Simulation summary

Calculations on a vacant O lattice site in GaInZnO4 (R3m, No. 160) (charge-neutral defect on the oxygen site surrounded by 1 Ga and 3 Zn in an ordered structural model) with PBEsol (partly with r2SCAN force constants) + T-matrix (remark: not checked against measurements; the real, disordered material conducts heat much less well; a lower structure may have been missed; this charge state may not be the stable one) yield a frequency of resonant phonon scattering of 1.9 THz. Calculations on [Hf(C2O4)(OH)3(H2O)]⁻(aq) (octahedral, singlet, ligand bound by 2 carboxyl O; ligand, in any protonation state: oxalate) with B3LYP-D4/C-PCM with 12 explicit outer waters yield a mean Hf–O_carboxyl distance of 2.212 Å, a ⟨r(Hf–O_OH)⟩ of 2.030 Å, an average Hf–O_w bond distance of 2.256 Å, a H-bond count with outer waters (solute as donor) of 5 and a hydrogen-bond number N_HB (donor: outer waters, acceptor: solute) of 8. Calculations on interstitial Cl in a non-crystalline In-Ga-Zn mixed oxide (In:Ga:Zn = 1:1:2 by moles of metal) (at a site where it relaxes in charge state -1 to a chloride ion with Cl–Zn bond lengths of 2.25, 2.37 and 2.55 Å, Fermi level at the CBM, relative to ½Cl2) with r²SCAN (remark: a learned potential made the glass; not checked against measurements; one site in one model) yield a defect formation energy, q = -1 of -0.67 eV. Calculations on the reaction MoO2(acac)2 → C10H13MoO6* + H* (by C-H scission; MoO2(acac)2 = bis(acetylacetonato)dioxomolybdenum) at a full inhibitor layer of butanethiol (bound by BuSH → C4H9S* + ½ H2; 5.9 per nm²) on clean molybdenum (110) surface (1.54 nm² periodic slab model) with rev-vdW-DF2//r2SCAN+rVV10 (remark: not checked against measurements; from a constrained structure, not a true saddle; the inhibitors move aside, over an unknown barrier) yield a transition-state level, with the zero of energy at the separated reactants of 4.48 eV, an activation barrier relative to the adsorbed state of 5.16 eV and a ΔE_TS = E_TS(with inhibitor) − E_TS(without inhibitor), best site on each surface of 10.31 eV. Calculations on the reaction Mo(CO)6 → MoC6O6(NH2)* (in which the surface's Si-N bond parts, with what it took from the surface in brackets) at a full inhibitor layer of 1,2,4-triazole (bound by triazole + NH2* → C2H2N3* + NH3; 3.4 per nm²) on amorphous Si3N4 with 4.3 NH2 and 4.3 NH per nm² (1.16 nm² cell, gas at 10 Pa) with transition-state theory on r2SCAN+rVV10 (remark: not checked against measurements; its edge-sharing tetrahedra may be unusually reactive; one patch of a glass that a learned potential made; the slab has a lower form; with estimated vibrations) yield a log10 of the prefactor of the reaction from the adsorbed state in s⁻¹ at 250 °C of 12.2 and a log10[k(250 °C)/s⁻¹] for the adsorbed precursor state reacting of -6.4. Calculations on the elementary step O2_ads → 2 O_ads at the Si-terminated Mo3Si(110) surface with harmonic transition-state theory on rev-vdW-DF2 (remark: this method missed its lab check on barriers; it probably has a faster way to split) yield a log10 k_fwd (s⁻¹) at 200 °C of 13.0, a log10 k_fwd (s⁻¹) at 300 °C of 13.1, a log10 k_fwd (s⁻¹) at 400 °C of 13.1 and a log10 of the reaction probability per gas-surface collision at 300 °C of 0.0. With r²SCAN, we obtain for a single interstitial Rh atom in a-Si3N4 (charge state -1, E_F at midgap, averaged over the lowest-energy site of each cell) (remark: not checked against measurements; a learned potential made the glass; the guest binds to a flaw of the glass in some cells) an incorporation energy with respect to bulk Rh of 1.38 eV and a solution energy relative to an isolated Rh atom of -4.03 eV. With B2GP-PLYP-D3(BJ)//ωB97X-D3(BJ), we obtain for the gas-phase DEA reaction ZrF(NH2) + e⁻ → Zr(NH2)⁻ + F (remark: not checked against measurements; a ground state's spin is unsure; spin-contaminated) a 0 K thermochemical limit for the reaction of 6.28 eV. With r²SCAN, we obtain for an O atom (bonded to 3 In; 3.05 Å from the defect) at an O vacancy holding two H (charge 0; as two H on metals; the missing O was bonded to 1 In and 2 Ga; nearest metals Ga at 1.9 Å, Ga at 2.0 Å, In at 2.2 Å, In at 3.5 Å and Ga at 3.7 Å) in amorphous indium-gallium oxide (1:1 In:Ga) (remark: such values missed their lab check; a learned potential made the glass) a C_Q (e²qQ/h) of ¹⁷O of 4.50 MHz and a quadrupolar asymmetry parameter η_Q of 0.63. Calculations on the gas-phase reaction TeH(NEtMe) → TeH(NHMe) + C2H4 with transition-state theory on ωB97M-V//PBE0-D3(BJ) (remark: not checked against measurements) yield a lg(k∞/s⁻¹) at T = 200 °C of -17.3, a lg(k∞/s⁻¹) at T = 300 °C of -11.9 and a lg(k∞/s⁻¹) at T = 400 °C of -8.1. With one-shot HSE06 on r2SCAN+rVV10 orbitals and geometries, we obtain for a free-standing (110) film of 8 cation layers cut from monoclinic (P21/c) ZrO2 (with 1 × (O replaced by 2 Cl) on each face per 39 Å² cell) (remark: not checked against measurements; the k-mesh can miss a band edge) a mean IE of the two faces of 9.07 eV, an average electron affinity (EA) of the top and bottom surfaces of 4.12 eV and a calculated energy gap (counting any surface states) of 4.96 eV. With r²SCAN, we obtain for diffusion of interstitial As in theta-Al2O3 (path: the lowest for long-range travel along one line, charge -1) (remark: a rival form or path lies close; not checked against measurements) a lowest eigenvalue of the saddle-point elastic dipole tensor relative to the orientation-averaged ground state (positive for lattice expansion) of -16.3 eV, an intermediate principal component of the activation elastic dipole, saddle point minus orientation-averaged ground state (positive if it expands the crystal) of -7.6 eV and a largest principal value of the saddle-point elastic dipole tensor relative to the orientationally averaged ground-state dipole tensor (positive for lattice expansion) of 8.2 eV.